Calculated properties

At the DFT (r2SCAN) level, LiAgTe (#62) shows a formation energy of -0.58 eV per atom. According to DFT (r2SCAN), Lu2TlC (#194) has a volume of 21.0 Å³ per atom. According to hybrid DFT (HSE06), SrMgSi (#62) has a calculated least direct gap of 0.37 eV. At the PBE0 level, Cs8Hf4AsF21 (#156) shows a calculated least direct gap of 3.67 eV and a density of 4.93 g/cm³. At the DFT (r2SCAN) level, K3Li(SO4)2 (P-3m1) shows a density of 2.74 g/cm³, an energy above competing phases of 25 meV/atom and a cohesive energy of 4.37 eV/atom. At the DFT (r2SCAN) level, KBaNbO4 (#33) shows a density of 4.20 g/cm³, an energy above competing phases of 7 meV/atom and a cohesive energy of 5.83 eV/atom. At the DFT (r2SCAN) level, RbVMoO6 (#1) (no spin) shows a calculated band gap of 2.55 eV. According to DFT (r2SCAN), NbW3 (#225) has a calculated band gap of 0.00 eV. According to HSE06+D3, CaCuTeI (P3m1) has a magnetic moment of 0.00 μB per atom. At the r2SCAN, for the best-conducting or the mean polarisation level, SrYS2 (#166) shows an energy of the lowest plasmon for the best-conducting or the mean polarisation of 2.22 eV. At the DFT (r2SCAN) level, LiYS2 (#141) shows an electron effective mass of 0.43 electron masses. At the hybrid DFT (HSE06) level, KLuTe2 (R-3m) shows a calculated least direct gap of 3.14 eV. At the DFT (r2SCAN) level, Sr2Cu2HfS5 (#12) shows a density of 5.16 g/cm³, an energy above competing phases of -25 meV/atom and a cohesive energy of 4.89 eV/atom. According to a learned potential, MgPdAs (#216) has a height above the crystal of the lowest other structure that a search finds, as a learned potential, and not DFT, relaxes both of -65 meV per atom. At the phonons alone in r2SCAN, at 300 K level, HfTaCN (#160) shows a mean free path of electrons at 300 K in r2SCAN of 4.0 nm. At the DFT (r2SCAN) level, Zn2BrF3 (P21) shows a formation energy of -2.11 eV per atom.